Computed values

GGA-PBEsol predicts that the band of the twist of SiH2 bonded to I and O (one mode per cell) at the reacting site after the step O-H* + SiH2I2 → O-SiH2I* + HI on a-SiO<sub>2</sub> with 4.1 surface OH sites per nm² (1.5 nm² supercell) (remark: such values missed their lab check in r2SCAN+rVV10; one small patch, and a learned potential made the glass; the product may have lower forms) has a harmonic vibrational frequency of 700 cm⁻¹.
r2SCAN+rVV10 predicts that the band of the bend of SiH bonded to C and two Si (the 3rd highest in wavenumber of 3 such; one mode per cell) at the reacting site after the step Si2H6(g) → Si2H5* + H* (at the two atoms of one dimer (bare Si and bare C)) on pristine Si(001)(2×1) (2.4 nm² supercell) (remark: the product may have lower forms) has a harmonic vibrational frequency of 614 cm⁻¹ and a harmonic vibrational frequency upon H-to-D isotopic substitution of 457 cm⁻¹.